Simulation summary

| crystal | symmetry | functional | remark | formation energy [eV/atom] |
|---|---|---|---|---|
| VKCs2I6 | Fm-3m, cubic | LDA | doubtful: it includes the strain energy of another functional's geometry | -1.36 |